Calculated properties

formula; functional; remark; static dielectric constant
melt-quenched amorphous silicon magnesium oxynitride (Si0.57Mg0.43O0.785N0.523); r²SCAN; a learned potential made the glass; 7.909
amorphous Sn72Al28 oxide; r²SCAN; a learned potential made the glass; 13.095
melt-quenched amorphous Hf0.55La0.39Ti0.06O1.81; r²SCAN; a learned potential made the glass; 20.869
amorphous Hf70Ta30 oxide; r²SCAN; a learned potential made the glass; 18.264